First-principles data

Task: estimate the r2SCAN+rVV10 result for amorphous N$_{30}$O$_{5}$Si$_{65}$ (mass density 2.504 g cm⁻³) (remark: a learned potential made the glass; this method failed its lab check; its conductivities tend to be low).
Answer: Allen-Feldman thermal conductivity (600 K) 0.959 W/(m K)

Q: What does r2SCAN+rVV10 give for amorphous In$_{2}$O$_{3}$-ZnO-Ga$_{2}$O$_{3}$-SnO$_{2}$ (26 mol% ZnO, 11.4 mol% SnO$_{2}$ and 8.9 mol% Ga$_{2}$O$_{3}$, balance In$_{2}$O$_{3}$) (remark: a learned potential made the glass; this method failed its lab check; its conductivities tend to be low)?
A: The Allen-Feldman thermal conductivity (100 K) is 0.452 W/(m K), the Allen-Feldman thermal conductivity (150 K) is 0.591 W/(m K), the Allen-Feldman thermal conductivity (200 K) is 0.686 W/(m K), the Allen-Feldman thermal conductivity (250 K) is 0.751 W/(m K), the Allen-Feldman thermal conductivity (400 K) is 0.848 W/(m K) and the Allen-Feldman thermal conductivity (500 K) is 0.877 W/(m K).

Task: estimate the r2SCAN+rVV10 result for amorphous Al53Ti47 oxide (remark: a learned potential made the glass; this method failed its lab check; its conductivities tend to be low).
Answer: Allen-Feldman thermal conductivity (100 K) 0.531 W/(m K), Allen-Feldman thermal conductivity (150 K) 0.819 W/(m K), Allen-Feldman thermal conductivity (200 K) 1.04 W/(m K), Allen-Feldman thermal conductivity (250 K) 1.20 W/(m K), Allen-Feldman thermal conductivity (400 K) 1.46 W/(m K) and Allen-Feldman thermal conductivity (500 K) 1.55 W/(m K)

Q: What does r2SCAN+rVV10 give for amorphous Al48Zr31La21 oxynitride with 13% N (remark: a learned potential made the glass; this method failed its lab check; its conductivities tend to be low)?
A: The Allen-Feldman thermal conductivity (100 K) is 0.415 W/(m K), the Allen-Feldman thermal conductivity (150 K) is 0.600 W/(m K), the Allen-Feldman thermal conductivity (200 K) is 0.738 W/(m K), the Allen-Feldman thermal conductivity (250 K) is 0.838 W/(m K), the Allen-Feldman thermal conductivity (400 K) is 1.00 W/(m K) and the Allen-Feldman thermal conductivity (500 K) is 1.05 W/(m K).

Q: What does r2SCAN+rVV10 give for amorphous In$_{0.88}$Zn$_{0.12}$O$_{1.44}$ (remark: a learned potential made the glass; this method failed its lab check; its conductivities tend to be low)?
A: The Allen-Feldman thermal conductivity (600 K) is 0.907 W/(m K).

Q: What does r2SCAN+rVV10 give for amorphous Y$_{2}$O$_{3}$-doped SiO$_{2}$ (17.6 mol% Y$_{2}$O$_{3}$) (remark: a learned potential made the glass; this method failed its lab check; its conductivities tend to be low)?
A: The Allen-Feldman thermal conductivity (600 K) is 0.909 W/(m K).

Task: estimate the r2SCAN+rVV10 result for amorphous Si80Mg20 oxynitride with 80% N (remark: a learned potential made the glass; this method failed its lab check; its conductivities tend to be low).
Answer: Allen-Feldman thermal conductivity (100 K) 0.496 W/(m K), Allen-Feldman thermal conductivity (150 K) 0.797 W/(m K), Allen-Feldman thermal conductivity (200 K) 1.03 W/(m K), Allen-Feldman thermal conductivity (250 K) 1.20 W/(m K), Allen-Feldman thermal conductivity (400 K) 1.49 W/(m K) and Allen-Feldman thermal conductivity (500 K) 1.60 W/(m K)

Task: estimate the r2SCAN+rVV10 result for amorphous Al$_{2}$O$_{3}$-SnO$_{2}$-In$_{2}$O$_{3}$ (28.6 mol% Al$_{2}$O$_{3}$ and 14.3 mol% In$_{2}$O$_{3}$, balance SnO$_{2}$) (remark: a learned potential made the glass; this method failed its lab check; its conductivities tend to be low).
Answer: Allen-Feldman thermal conductivity (600 K) 1.01 W/(m K)

Q: What does r2SCAN+rVV10 give for amorphous Al47Si33Hf20 oxide (remark: a learned potential made the glass; this method failed its lab check; its conductivities tend to be low)?
A: The Allen-Feldman thermal conductivity (100 K) is 0.375 W/(m K), the Allen-Feldman thermal conductivity (150 K) is 0.558 W/(m K), the Allen-Feldman thermal conductivity (200 K) is 0.697 W/(m K), the Allen-Feldman thermal conductivity (250 K) is 0.801 W/(m K), the Allen-Feldman thermal conductivity (400 K) is 0.981 W/(m K) and the Allen-Feldman thermal conductivity (500 K) is 1.04 W/(m K).

Q: What does r2SCAN+rVV10 give for amorphous ZnO-MgO-In$_{2}$O$_{3}$-Ga$_{2}$O$_{3}$ (33.7 mol% MgO, 6.7 mol% In$_{2}$O$_{3}$ and 5.6 mol% Ga$_{2}$O$_{3}$, balance ZnO) (remark: a learned potential made the glass; this method failed its lab check; its conductivities tend to be low)?
A: The Allen-Feldman thermal conductivity (100 K) is 0.450 W/(m K), the Allen-Feldman thermal conductivity (150 K) is 0.599 W/(m K), the Allen-Feldman thermal conductivity (200 K) is 0.702 W/(m K), the Allen-Feldman thermal conductivity (250 K) is 0.772 W/(m K), the Allen-Feldman thermal conductivity (400 K) is 0.878 W/(m K) and the Allen-Feldman thermal conductivity (500 K) is 0.909 W/(m K).

Q: What does r2SCAN+rVV10 give for amorphous HfO$_{2}$-Al$_{2}$O$_{3}$-MgO (22.6 mol% MgO and 13 mol% Al$_{2}$O$_{3}$, balance HfO$_{2}$) (remark: a learned potential made the glass; this method failed its lab check; its conductivities tend to be low)?
A: The Allen-Feldman thermal conductivity (600 K) is 1.04 W/(m K).

Q: What does r2SCAN+rVV10 give for amorphous Y$_{2}$O$_{3}$-HfO$_{2}$-Al$_{2}$O$_{3}$-La$_{2}$O$_{3}$ (22.7 mol% Y$_{2}$O$_{3}$, 19.5 mol% Al$_{2}$O$_{3}$ and 14.1 mol% La$_{2}$O$_{3}$, balance HfO$_{2}$) (remark: a learned potential made the glass; this method failed its lab check; its conductivities tend to be low)?
A: The Allen-Feldman thermal conductivity (100 K) is 0.401 W/(m K), the Allen-Feldman thermal conductivity (150 K) is 0.552 W/(m K), the Allen-Feldman thermal conductivity (200 K) is 0.661 W/(m K), the Allen-Feldman thermal conductivity (250 K) is 0.738 W/(m K), the Allen-Feldman thermal conductivity (400 K) is 0.859 W/(m K) and the Allen-Feldman thermal conductivity (500 K) is 0.895 W/(m K).

Q: What does r2SCAN+rVV10 give for amorphous Hf$_{0.83}$Ta$_{0.17}$O$_{2.085}$ (remark: a learned potential made the glass; this method failed its lab check; its conductivities tend to be low)?
A: The Allen-Feldman thermal conductivity (100 K) is 0.395 W/(m K), the Allen-Feldman thermal conductivity (150 K) is 0.546 W/(m K), the Allen-Feldman thermal conductivity (200 K) is 0.663 W/(m K), the Allen-Feldman thermal conductivity (250 K) is 0.750 W/(m K), the Allen-Feldman thermal conductivity (400 K) is 0.894 W/(m K) and the Allen-Feldman thermal conductivity (500 K) is 0.940 W/(m K).

Q: What does r2SCAN+rVV10 give for amorphous P$_{13}$Se$_{87}$ (remark: a learned potential made the glass; this method failed its lab check; its conductivities tend to be low)?
A: The Allen-Feldman thermal conductivity (100 K) is 0.131 W/(m K), the Allen-Feldman thermal conductivity (150 K) is 0.136 W/(m K), the Allen-Feldman thermal conductivity (200 K) is 0.139 W/(m K), the Allen-Feldman thermal conductivity (250 K) is 0.140 W/(m K), the Allen-Feldman thermal conductivity (400 K) is 0.141 W/(m K) and the Allen-Feldman thermal conductivity (500 K) is 0.141 W/(m K).

Q: What does r2SCAN+rVV10 give for amorphous Ge$_{29}$S$_{22}$Sb$_{12}$Se$_{37}$ (remark: a learned potential made the glass; this method failed its lab check; its conductivities tend to be low)?
A: The Allen-Feldman thermal conductivity (100 K) is 0.149 W/(m K), the Allen-Feldman thermal conductivity (150 K) is 0.161 W/(m K), the Allen-Feldman thermal conductivity (200 K) is 0.166 W/(m K), the Allen-Feldman thermal conductivity (250 K) is 0.168 W/(m K), the Allen-Feldman thermal conductivity (400 K) is 0.171 W/(m K) and the Allen-Feldman thermal conductivity (500 K) is 0.172 W/(m K).

Task: estimate the r2SCAN+rVV10 result for amorphous Hf$_{0.82}$Zr$_{0.18}$O$_{2}$ (remark: a learned potential made the glass; this method failed its lab check; its conductivities tend to be low).
Answer: Allen-Feldman thermal conductivity (100 K) 0.431 W/(m K), Allen-Feldman thermal conductivity (150 K) 0.600 W/(m K), Allen-Feldman thermal conductivity (200 K) 0.729 W/(m K), Allen-Feldman thermal conductivity (250 K) 0.823 W/(m K), Allen-Feldman thermal conductivity (400 K) 0.975 W/(m K) and Allen-Feldman thermal conductivity (500 K) 1.02 W/(m K)

Q: What does r2SCAN+rVV10 give for amorphous Sb$_{56}$Se$_{44}$ (remark: a learned potential made the glass; this method failed its lab check; its conductivities tend to be low)?
A: The Allen-Feldman thermal conductivity (100 K) is 0.155 W/(m K), the Allen-Feldman thermal conductivity (150 K) is 0.164 W/(m K), the Allen-Feldman thermal conductivity (200 K) is 0.167 W/(m K), the Allen-Feldman thermal conductivity (250 K) is 0.169 W/(m K), the Allen-Feldman thermal conductivity (400 K) is 0.171 W/(m K) and the Allen-Feldman thermal conductivity (500 K) is 0.171 W/(m K).

Task: estimate the r2SCAN+rVV10 result for amorphous Al$_{2}$O$_{3}$-TiO$_{2}$-TeO$_{2}$ (21.2 mol% Al$_{2}$O$_{3}$ and 8.5 mol% TiO$_{2}$, balance TeO$_{2}$) (remark: a learned potential made the glass; this method failed its lab check; its conductivities tend to be low).
Answer: Allen-Feldman thermal conductivity (100 K) 0.302 W/(m K), Allen-Feldman thermal conductivity (150 K) 0.402 W/(m K), Allen-Feldman thermal conductivity (200 K) 0.474 W/(m K), Allen-Feldman thermal conductivity (250 K) 0.528 W/(m K), Allen-Feldman thermal conductivity (400 K) 0.619 W/(m K) and Allen-Feldman thermal conductivity (500 K) 0.649 W/(m K)

Task: estimate the r2SCAN+rVV10 result for amorphous Si59N36B5 at 2.596 g/cm³ (remark: a learned potential made the glass; this method failed its lab check; its conductivities tend to be low).
Answer: Allen-Feldman thermal conductivity (600 K) 1.05 W/(m K)

Task: estimate the r2SCAN+rVV10 result for amorphous SnO$_{2}$-SiO$_{2}$-Ga$_{2}$O$_{3}$ (30 mol% SiO$_{2}$ and 11.1 mol% Ga$_{2}$O$_{3}$, balance SnO$_{2}$) (remark: a learned potential made the glass; this method failed its lab check; its conductivities tend to be low).
Answer: Allen-Feldman thermal conductivity (100 K) 0.377 W/(m K), Allen-Feldman thermal conductivity (150 K) 0.499 W/(m K), Allen-Feldman thermal conductivity (200 K) 0.581 W/(m K), Allen-Feldman thermal conductivity (250 K) 0.638 W/(m K), Allen-Feldman thermal conductivity (400 K) 0.730 W/(m K) and Allen-Feldman thermal conductivity (500 K) 0.759 W/(m K)

Task: estimate the r2SCAN+rVV10 result for amorphous Al$_{2}$O$_{3}$-doped SiO$_{2}$ (24.2 mol% Al$_{2}$O$_{3}$) (remark: a learned potential made the glass; this method failed its lab check; its conductivities tend to be low).
Answer: Allen-Feldman thermal conductivity (100 K) 0.435 W/(m K), Allen-Feldman thermal conductivity (150 K) 0.618 W/(m K), Allen-Feldman thermal conductivity (200 K) 0.750 W/(m K), Allen-Feldman thermal conductivity (250 K) 0.846 W/(m K), Allen-Feldman thermal conductivity (400 K) 1.02 W/(m K) and Allen-Feldman thermal conductivity (500 K) 1.08 W/(m K)

Q: What does r2SCAN+rVV10 give for amorphous Hf$_{0.5}$Si$_{0.5}$O$_{x}$N$_{y}$ (N/(N+O) = 0.5) (remark: a learned potential made the glass; this method failed its lab check; its conductivities tend to be low)?
A: The Allen-Feldman thermal conductivity (100 K) is 0.308 W/(m K), the Allen-Feldman thermal conductivity (150 K) is 0.439 W/(m K), the Allen-Feldman thermal conductivity (200 K) is 0.545 W/(m K), the Allen-Feldman thermal conductivity (250 K) is 0.628 W/(m K), the Allen-Feldman thermal conductivity (400 K) is 0.779 W/(m K) and the Allen-Feldman thermal conductivity (500 K) is 0.832 W/(m K).

Q: What does r2SCAN+rVV10 give for amorphous Ge13Se87 (remark: a learned potential made the glass; this method failed its lab check; its conductivities tend to be low)?
A: The Allen-Feldman thermal conductivity (100 K) is 0.116 W/(m K), the Allen-Feldman thermal conductivity (150 K) is 0.122 W/(m K), the Allen-Feldman thermal conductivity (200 K) is 0.124 W/(m K), the Allen-Feldman thermal conductivity (250 K) is 0.126 W/(m K), the Allen-Feldman thermal conductivity (400 K) is 0.127 W/(m K) and the Allen-Feldman thermal conductivity (500 K) is 0.127 W/(m K).

Q: What does r2SCAN+rVV10 give for amorphous HfO$_{2}$-Al$_{2}$O$_{3}$-TiO$_{2}$-ZrO$_{2}$ (18.3 mol% Al$_{2}$O$_{3}$, 7.1 mol% TiO$_{2}$ and 7.1 mol% ZrO$_{2}$, balance HfO$_{2}$) (remark: a learned potential made the glass; this method failed its lab check; its conductivities tend to be low)?
A: The Allen-Feldman thermal conductivity (100 K) is 0.382 W/(m K), the Allen-Feldman thermal conductivity (150 K) is 0.553 W/(m K), the Allen-Feldman thermal conductivity (200 K) is 0.687 W/(m K), the Allen-Feldman thermal conductivity (250 K) is 0.788 W/(m K), the Allen-Feldman thermal conductivity (400 K) is 0.957 W/(m K) and the Allen-Feldman thermal conductivity (500 K) is 1.01 W/(m K).

Task: estimate the r2SCAN+rVV10 result for amorphous Si$_{0.53}$N$_{0.3}$H$_{0.17}$ (mass density 2.178 g cm⁻³) (remark: a learned potential made the glass; this method failed its lab check; its conductivities tend to be low).
Answer: Allen-Feldman thermal conductivity (100 K) 0.346 W/(m K), Allen-Feldman thermal conductivity (150 K) 0.491 W/(m K), Allen-Feldman thermal conductivity (200 K) 0.588 W/(m K), Allen-Feldman thermal conductivity (250 K) 0.654 W/(m K), Allen-Feldman thermal conductivity (400 K) 0.760 W/(m K) and Allen-Feldman thermal conductivity (500 K) 0.793 W/(m K)

Q: What does r2SCAN+rVV10 give for amorphous Nb$_{0.76}$Ti$_{0.24}$O$_{2.38}$ (remark: a learned potential made the glass; this method failed its lab check; its conductivities tend to be low)?
A: The Allen-Feldman thermal conductivity (100 K) is 0.422 W/(m K), the Allen-Feldman thermal conductivity (150 K) is 0.584 W/(m K), the Allen-Feldman thermal conductivity (200 K) is 0.698 W/(m K), the Allen-Feldman thermal conductivity (250 K) is 0.780 W/(m K), the Allen-Feldman thermal conductivity (400 K) is 0.917 W/(m K) and the Allen-Feldman thermal conductivity (500 K) is 0.961 W/(m K).

Q: What does r2SCAN+rVV10 give for amorphous Hf$_{0.67}$La$_{0.33}$O$_{x}$N$_{y}$ (N/(N+O) = 0.36) (remark: a learned potential made the glass; this method failed its lab check; its conductivities tend to be low)?
A: The Allen-Feldman thermal conductivity (600 K) is 0.867 W/(m K).

Q: What does r2SCAN+rVV10 give for amorphous Ge$_{49}$Se$_{51}$ (remark: a learned potential made the glass; this method failed its lab check; its conductivities tend to be low)?
A: The Allen-Feldman thermal conductivity (100 K) is 0.178 W/(m K), the Allen-Feldman thermal conductivity (150 K) is 0.191 W/(m K), the Allen-Feldman thermal conductivity (200 K) is 0.197 W/(m K), the Allen-Feldman thermal conductivity (250 K) is 0.200 W/(m K), the Allen-Feldman thermal conductivity (400 K) is 0.203 W/(m K) and the Allen-Feldman thermal conductivity (500 K) is 0.204 W/(m K).

Task: estimate the r2SCAN+rVV10 result for amorphous B$_{0.46}$H$_{0.29}$C$_{0.15}$N$_{0.1}$ (mass density 1.851 g cm⁻³) (remark: a learned potential made the glass; this method failed its lab check; its conductivities tend to be low).
Answer: Allen-Feldman thermal conductivity (100 K) 0.344 W/(m K), Allen-Feldman thermal conductivity (150 K) 0.550 W/(m K), Allen-Feldman thermal conductivity (200 K) 0.733 W/(m K), Allen-Feldman thermal conductivity (250 K) 0.886 W/(m K), Allen-Feldman thermal conductivity (400 K) 1.19 W/(m K) and Allen-Feldman thermal conductivity (500 K) 1.31 W/(m K)

Q: What does r2SCAN+rVV10 give for amorphous Zr78La22 oxide (remark: a learned potential made the glass; this method failed its lab check; its conductivities tend to be low)?
A: The Allen-Feldman thermal conductivity (600 K) is 1.08 W/(m K).

Task: estimate the r2SCAN+rVV10 result for amorphous As$_{18}$Sb$_{22}$Se$_{60}$ (remark: a learned potential made the glass; this method failed its lab check; its conductivities tend to be low).
Answer: Allen-Feldman thermal conductivity (100 K) 0.144 W/(m K), Allen-Feldman thermal conductivity (150 K) 0.153 W/(m K), Allen-Feldman thermal conductivity (200 K) 0.156 W/(m K), Allen-Feldman thermal conductivity (250 K) 0.158 W/(m K), Allen-Feldman thermal conductivity (400 K) 0.160 W/(m K) and Allen-Feldman thermal conductivity (500 K) 0.160 W/(m K)

Q: What does r2SCAN+rVV10 give for amorphous Zr53Al47 oxide (remark: a learned potential made the glass; this method failed its lab check; its conductivities tend to be low)?
A: The Allen-Feldman thermal conductivity (600 K) is 1.34 W/(m K).